Calculated properties

## amorphous In-Ga oxide (In:Ga = 2:1), O atom (bonded to 2 In and 1 Ga; 3.25 Å from the defect) at an O vacancy (charge 0; the missing O was bonded to 3 In; nearest metals In at 1.6 Å, In at 1.9 Å, In at 2.3 Å, In at 3.3 Å and In at 3.5 Å)
DFT (r2SCAN) results
remark: such values missed their lab check; a learned potential made the glass
¹⁷O quadrupole coupling constant (C_Q): 4.96 MHz
η (EFG): 0.39